Calculated properties

compound, symmetry, case, theory, electron affinity [eV]
NbS2Br2, -, nanosheet, WC, 4.0
ordered InSe0.5S0.5, Imm2, "nanosheet, thickness of 2 layers", r2SCAN+D3(BJ), 4.4